First-principles data

Sc2PSe (space group Pmmn, no. 59) ((001) in-plane biaxial strain of +1.5%) was studied in PBEsol, where its density of states within about 0.2 eV of the Fermi level equals 0.347 states/eV per atom, its energy relative to the unstrained cell equals 5.225 meV/atom and its mean in-plane stress, positive in tension equals 2.833 GPa.

Ir5Ni (space group Amm2, no. 38) (8 GPa) was studied in PBEsol, where its density of states within about 0.2 eV of the Fermi level equals 1.291 states/eV per atom.

Within LDA, Ca2NiN2 (space group C2/m, no. 12) ([010] axis strained uniaxially by -0.5%) is found to have a density of states within about 0.2 eV of the Fermi level of 0.418 states/eV per atom.

Within TM, Cu5SnGe (space group P4/mmm, no. 123) is found to have a density of states within about 0.2 eV of the Fermi level of 0.303 states/eV per atom.

TiS (space group P-6m2, no. 187) was studied in LDA, where its density of states within about 0.2 eV of the Fermi level equals 0.218 states/eV per atom and its mean Fermi velocity equals 2.139 10⁵ m/s.

PdCdCu3 (space group C2/c, no. 15) was studied in r²SCAN+rVV10, where its density of states within about 0.2 eV of the Fermi level equals 0.290 states/eV per atom.

Zr3AlN (space group Cmcm, no. 63) (uniaxially strained by +3% along [001], zero transverse strain) was studied in HSEsol, where its density of states within about 0.2 eV of the Fermi level equals 0.371 states/eV per atom, its energy relative to the unstrained cell equals 12.71 meV/atom and its uniaxial stress, positive in tension equals 7.600 GPa.

Within LDA, Nb2C (space group P-3m1, no. 164) is found to have a density of states within about 0.2 eV of the Fermi level of 0.492 states/eV per atom and a mean Fermi velocity of 2.896 10⁵ m/s.

TiVMo2O6 (space group R3, no. 146) was studied in PBEsol (remark: doubtful), where its density of states within about 0.2 eV of the Fermi level equals 0.516 states/eV per atom, its spin polarisation near the Fermi level equals -41.19 % and its largest spin moment on one atom equals 1.032 μB.

Within r²SCAN+SOC, AgMnF3 (space group Pm-3m, no. 221) (constrained to the AgZnF3 lattice) is found to have a density of states within about 0.2 eV of the Fermi level of 0.181 states/eV per atom, a largest spin moment on one atom of 4.475 μB and a largest orbital moment on one atom, in size of 0.005 μB.

Within r²SCAN+rVV10, TiMoSe2Te2 (space group P3m1, no. 156) ((0001) in-plane biaxial strain of +0.8%) (remark: doubtful: the average over energy may be far from the value at the Fermi level itself, and can even change the other way) is found to have a density of states within about 0.2 eV of the Fermi level of 0.248 states/eV per atom.

Within PBEsol, PbGe3C2 (space group P3m1, no. 156) ((11-20) in-plane biaxial strain of -1.5%) is found to have a density of states within about 0.2 eV of the Fermi level of 0.144 states/eV per atom, an energy relative to the unstrained cell of 4.514 meV/atom and a mean in-plane stress, positive in tension of -2.796 GPa.

MoB-type WB was studied in AM05, where its density of states within about 0.2 eV of the Fermi level equals 0.294 states/eV per atom.

Within LDA, Fe2Ni (space group P-3m1, no. 164) ((11-20) in-plane biaxial strain of -2%) is found to have a density of states within about 0.2 eV of the Fermi level of 1.581 states/eV per atom, a mean Fermi velocity of 2.422 10⁵ m/s, a spin polarisation near the Fermi level of -14.27 % and a largest spin moment on one atom of 2.000 μB.

Fe4Co3 (space group I4/mmm, no. 139) was studied in GAM, where its density of states within about 0.2 eV of the Fermi level equals 0.514 states/eV per atom, its spin polarisation near the Fermi level equals -48.62 % and its largest spin moment on one atom equals 2.901 μB.

Y2NiGe6 (space group Amm2, no. 38) was studied in r2SCAN (remark: doubtful: the k-mesh, or the interpolation on it, may be too coarse), where its density of states within about 0.2 eV of the Fermi level equals 0.239 states/eV per atom.

HoIr3Cu2 (space group P6/mmm) (on the lattice of HoCo3Cu2) was studied in BEEF-vdW, where its density of states within about 0.2 eV of the Fermi level equals 1.594 states/eV per atom, its spin polarisation near the Fermi level equals -41.27 % and its largest spin moment on one atom equals 3.580 μB.

Within LDA, wurtzite MnTe (remark: not the ground state) is found to have a density of states within about 0.2 eV of the Fermi level of 0.756 states/eV per atom, a mean Fermi velocity of 1.405 10⁵ m/s, a spin polarisation near the Fermi level of -70.08 % and a largest spin moment on one atom of 4.175 μB. Experiment gives MnTe (NiAs type, P63/mmc) an ordered moment of 5 μB (for Mn).

Within LDA, AgInSe2 (space group R-3m, no. 166) (+2.4% [0001]/[11-20] shear strain) is found to have a density of states within about 0.2 eV of the Fermi level of 0.285 states/eV per atom and a mean Fermi velocity of 3.939 10⁵ m/s.

Within rSCAN, Ti2WAl2 (space group C2/m) (+2.4% biaxial strain in the (001) plane) is found to have a density of states within about 0.2 eV of the Fermi level of 0.736 states/eV per atom.

Within rVV10, TaO2 (space group Fmm2, no. 42) is found to have a density of states within about 0.2 eV of the Fermi level of 0.636 states/eV per atom and a mean Fermi velocity of 2.144 10⁵ m/s.

Within rev-vdW-DF2, ordered Zr0.5Ti0.5S0.5Se1.5 (space group Pm, no. 6) (uniaxially strained by +1.5% along [001], zero transverse strain) is found to have a density of states within about 0.2 eV of the Fermi level of 0.169 states/eV per atom, an energy relative to the unstrained cell of 1.597 meV/atom and a uniaxial stress, positive in tension of 1.644 GPa.

Within r2SCAN, HfNb3Si2Ge2 (space group Pm) (+3.6% shear strain between [001] and [010]) is found to have a density of states within about 0.2 eV of the Fermi level of 0.518 states/eV per atom, an energy relative to the unstrained cell of 8.213 meV/atom and a shear stress of 4.493 GPa.

Zr2CrAg (space group P4/mmm, no. 123) ((001) in-plane biaxial strain of +2%) was studied in rSCAN, where its density of states within about 0.2 eV of the Fermi level equals 0.945 states/eV per atom and its mean Fermi velocity equals 3.224 10⁵ m/s.